Simulation summary

Task: estimate the HSE06+BSE result for NbAlO4 in I-4m2 ((001) biaxial strain, ε = -2%).
Answer: binding energy of the lowest direct exciton 0.503 eV and energy of the lowest bright exciton 2.533 eV

Task: estimate the DFT-PBEsol result for MoW3N4 in P-6m2.
Answer: elastic constant C33 753.0 GPa, elastic constant C44 109.3 GPa, Poisson's ratio (Hill average) 0.312, longitudinal speed of sound in a polycrystal 6.534 km/s, transverse speed of sound in a polycrystal 3.414 km/s and elastic Debye temperature 527.4 K